Simulation summary

Calculations on BaTcO3(211) (Pm-3m) with r2SCAN yield a surface energy σ of 1.5 J m-2.

Calculations on Co3MoN4(120) (Pmn2_1) with r2SCAN yield a surface energy σ of 1.2 J m-2.

With r2SCAN, we obtain for Ta2BC(101) (Cmcm) a surface energy σ of 2.3 J m-2.

Calculations on hexagonal Laves phase NbFe2(0001) with r2SCAN yield a surface energy σ of 2.7 J m-2.

With r2SCAN, we obtain for the (105) surface of PbZr2O2 (I4/mmm) a surface energy σ of 1.0 J m-2.

With r2SCAN, we obtain for the (312) surface of Fe7Si (Pm-3) a surface energy σ of 2.1 J m-2.

Calculations on ScMgCu4(331) (F-43m) with r2SCAN yield a surface energy σ of 1.6 J m-2.

With r2SCAN+rVV10, we obtain for the (110) surface of Ga2SbAs (I-42d) a surface energy σ of 0.8 J m-2.

With r2SCAN, we obtain for TaMn2Fe6(107) (I4_1/amd) a surface energy σ of 2.4 J m-2.

Calculations on Ni12Ga7GeAs4(010) (Pm) (without spin polarization) with r2SCAN yield a surface energy σ of 1.5 J m-2.

Calculations on the (011) surface of Bi2Be3Cl12 (Amm2) with r2SCAN+rVV10 yield a surface energy σ of 0.2 J m-2.

With r2SCAN, we obtain for GaTi4SbO12(010) (Fdd2) a surface energy σ of 1.1 J m-2.

Calculations on the (001) surface of Mg5Ni3O8 (I4/mmm) with r2SCAN yield a surface energy σ of 1.1 J m-2.

Calculations on Zn2SnGeP4(101) (I-4) with r2SCAN yield a surface energy σ of 0.8 J m-2.

With r2SCAN, we obtain for Rh7IrAl8(201) (P4/mmm) a surface energy σ of 2.2 J m-2.

Calculations on the (010) surface of WMo2B2 (Cmmm) with r2SCAN yield a surface energy σ of 3.0 J m-2.